Simulation summary

1. a single Ag adatom on Zr(0001): PBEsol shortest distance to an Zr atom at the most stable adsorption site 2.84 Å, Δz from the clean surface's topmost atom, at the most stable binding site 2.08 Å, abs(m<sub>s</sub>) of the adatom from Hirshfeld partitioning, lowest-energy adsorption site 0.00 μ_B, energy in the hcp hollow less that in the fcc hollow 0.045 eV